Calculations on copper substituting for cobalt at the Σ3 (112)[1-10] symmetric tilt grain boundary in fluorite CoSi2 (solute swapped for a Co atom 2.0 Å from the plane of the boundary, one per 1.04 nm² of boundary area) with r²SCAN (remark: not checked against measurements) yield a segregation energy relative to a substitutional site in bulk CoSi2 (negative = favorable segregation) of 0.34 eV.